Simulation summary

Within rev-vdW-DF2, the band of the bend of OH bonded to Si (mixed with the Si-O stretch of OH bonded to Si; motion of the slab's own bonds; 2 modes per cell) at the reacting site after the step O-HfI3* + H → O-HfI2* + HI (earlier: HfI4 binds at O-H and loses I as HI) on α-cristobalite SiO2(101) with 4.9 single silanols per nm² (1.6 nm² cell) (remark: not checked against measurements; the product may have lower forms) is found to have a per-cell infrared absorption intensity for light polarized normal to the surface of 53 km/mol.
The band of the rock of CH3 bonded to N (mixed with the rock of CH3 bonded to C; rock of CH2 bonded to C and N; the higher in wavenumber of 2 such; 3 modes per cell) at the reacting site after the step N-H* + Hf(NEtMe)4 → N-Hf(NEtMe)3* + HNEtMe on 2×1-reconstructed (100) face of silicon with each row consisting of identically oriented NH$_2$–Si–Si–H dimers (1.2 nm² cell) was studied in PBEsol (remark: not checked against measurements; the product may have lower forms; rough, from few k-points), where its IR intensity per cell summed over both in-plane directions equals 120 km/mol.
The band of the rock of NH2 bonded to Si (2 modes per cell) at the reacting site after the step N-H* + SiPh(OMe)3 → N-SiPh(OMe)2* + MeOH on β-Si$_3$N$_4$(0001) with NH$_2$ and NH coverages of 6.0 and 6.0 nm⁻² (1.5 nm² cell) was studied in PBEsol (remark: not checked against measurements; the product may have lower forms), where its per-cell infrared absorption intensity for light polarized normal to the surface equals 15 km/mol.
The band of the symmetric N-H stretch of NH2 bonded to two Ru (one mode per cell) at the reacting site before the step NH2* → NH* + H* (earlier: NH2 is adsorbed alone) on adsorbate-free Ru(0001) (1.0 nm² cell) was studied in rev-vdW-DF2 (remark: not checked against measurements), where its per-cell infrared absorption intensity for light polarized normal to the surface equals 1.3 km/mol.
The band of the O-H stretch of weakly hydrogen-bonded OH bonded to Ga (one mode per cell) at the reacting site before the step O-GaMe2* + H2O → O-GaMe(OH)* + CH4 (earlier: GaMe3 binds at O-H and loses Me as CH4) on InGaZnO$_4$ (amorphous, surface OH: 6.9 nm⁻²) (1.2 nm² cell) was studied in PBEsol (remark: not checked against measurements; one small patch, and a learned potential made the glass; noisy force constants), where its per-cell infrared absorption intensity for light polarized normal to the surface equals 0.0 km/mol.
Within r²SCAN+rVV10, the band of the O-H stretch of weakly hydrogen-bonded OH bonded to Al and Hf (one mode per cell) at the reacting site after the step O-H* + AlEt3 → O-AlEt2* + C2H6 on hydroxylated ($\bar{1}$11) surface of monoclinic HfO$_2$ with 2.3 terminal OH/nm² and 2.3 bridging OH/nm² (1.3 nm² cell) (remark: not checked against measurements; the product may have lower forms) is found to have a per-cell infrared absorption intensity for light polarized normal to the surface of 4.0 km/mol.